Calculated properties

At the DFT-LDA level, GeSi2N4 (R3m) (+1.2% biaxial strain in the (11-20) plane) shows an energy relative to the unstrained cell of 5.317 meV/atom and a mean in-plane stress, positive in tension of 8.287 GPa.